First-principles data

hybrid DFT (HSE06) gives Hf on the Al site in theta-alumina (at the Al site with 6 O neighbors (average distance 1.93 Å), spin moment 0 μB in the +1 charge state and 1 μB in the 0 charge state) (remark: such values missed their lab check) an E$_{rel}$ (q = +1, from the q = 0 geometry) of 1.74 eV, a Huang–Rhys factor in charge state +1, starting from the geometry of charge state 0 of 41, an effective harmonic phonon energy of the q = +1 potential energy curve in the +1/0 configuration coordinate diagram of 37 meV, an effective harmonic phonon energy of the q = 0 potential energy curve in the +1/0 configuration coordinate diagram of 35 meV and a FWHM at 0 K of the luminescence from hole capture by a centre of charge 0 of 0.72 eV.

DFT (r2SCAN) gives interstitial Li in W (Pm-3n) a partial charge on lithium from Bader analysis of 0.74 e, a Li site moment, m(Li) of 0 μ_B, a V$_{rel}$ of 9.5 Å^3 and a nearest Li–W separation of 2.12 angstrom.